| Crystal | Symmetry | Theory | Theoretical band gap Eg [eV] |
|---|---|---|---|
| K2Pu2O7 | C2/c | r²SCAN | 0.5 |